r²SCAN predicts that W2Si (space group I4/mcm, no. 140) (slab: large) (remark: +1.46 eV on another face) has a difference in adsorption energies (H minus Cl) at the r²SCAN level of 1.22 eV.

r²SCAN predicts that CuHfSiAs (space group P4/nmm, no. 129) (remark: +1.44 eV on another face) has a difference in adsorption energies (H minus Cl) at the r²SCAN level of 0.93 eV.